Simulation summary

Compound  Space group  Case  Method  Remark  Result  measured
Mg2AuAgZnCd  P-6m2, hexagonal  (1,1) superlattice  GGA-PBE  -  density of states within about 0.4 eV of the Fermi level 0.274 states/eV per atom  -
Hf2Ti2CN  I-4m2, tetragonal  (1,1) superlattice  MACE-MPA-0 (machine-learned potential)  -  bulk modulus 171 GPa  -
Cr2Se2Te  -  sheet, 180°-twisted bilayer, Te-on-Se stacking  r2SCAN+rVV10  doubtful  electron affinity 5.5 eV  -
TiReS2Se2  P3m1, trigonal  -  LDA  -  density of states within about 0.4 eV of the Fermi level 0.667 states/eV per atom; largest spin moment on one atom 0.001 μB  -
MnFeNi  I4mm  -  WC  not the ground state; doubtful: the run may have ended in a false, metastable or unconverged electronic or spin state  net moment 1.2 μB per atom  -
MnP-type PtGe  Pnma, orthorhombic  -  LDA  -  density of states within about 0.4 eV of the Fermi level 0.294 states/eV per atom  -
HfTaNb2C4  P-6m2, hexagonal  (1,1) superlattice  MACE-MPA-0 (machine-learned potential)  -  elastic constant C44 108.7 GPa  -
Ga2Al2SiCO2  P3m1, trigonal  (1,1) superlattice  MACE-MPA-0 (machine-learned potential)  -  energy of formation -0.7 eV per atom  -
MgCdZn2S3Te  Pmm2, orthorhombic  (1,1) superlattice  PET-MAD-S 1.6+D3(BJ) (machine-learned potential)  -  bulk modulus 61 GPa  -
Bi2Se2Te  -  sheet  PBE+D3(BJ)  -  ionization potential 5.9 eV  -
MnNF  Cmmm  -  GGA-PBEsol  -  energy of formation -0.9 eV per atom  -
InSbSe2Te  -  sheet, two layers, turned 180°, Te over Se  PBE+D3(BJ)  -  lattice constant a 4.053 Å; mean distance to the nearest neighbour 2.843 Å; height between the outermost atoms 17.10 Å; spacing of the two layers' centres 10.36 Å  -
PtPdSi2  Pmc21, orthorhombic  -  optB88-vdW  -  density of states within about 0.4 eV of the Fermi level 0.261 states/eV per atom  -
wolframite-type ScTaO4  P2/c, monoclinic  -  LDA  -  volume 11 Å³ per atom  -
zinc-blende SiGe  -  (1,1) superlattice  GGA-PBEsol  -  computed band gap 0.5 eV  Si0.5Ge0.5 (alloy, amorphous): optical gap = 1.43 eV (film, hydrogenated a-Si,Ge:H, about 50 at.% Ge, magnetron sputtered, Tauc plot)
SnS2  -  sheet, bilayer, 0° twist, S atop S  rVV10  -  computed band gap 1.4 eV  -
Ge4SSe3  Pm, monoclinic  -  LDA  -  volume 21 Å³ per atom  -
HfTiN2  P-3m1, trigonal  -  GGA-PBE  -  density of states within about 0.4 eV of the Fermi level 0.433 states/eV per atom  -
HfZrV2Si2Ge2  Pmm2, orthorhombic  (2,2) superlattice  WC  -  computed band gap 0.0 eV  -
GaAlBiSb  P3m1, trigonal  (1,1) superlattice  GGA-PBEsol  -  volume 30 Å³ per atom  -
SnPbZrRuO6  R3m, rhombohedral  (1,1) superlattice  GGA-PBEsol  doubtful: it includes the strain energy of another functional's geometry  energy of formation -1.8 eV per atom  -
TaS2  -  sheet, two layers, turned 180°, S over a hollow  LDA  -  work function 6.1 eV  -
Y3Ge2F  P-4m2, tetragonal  -  GGA-PBE  -  density of states within about 0.4 eV of the Fermi level 0.658 states/eV per atom  -
Ga2TeSe  -  sheet, bilayer, parallel stacking, Te over Ga  PBE+D3(BJ)  -  binding energy of the two layers 0.297 J/m²  -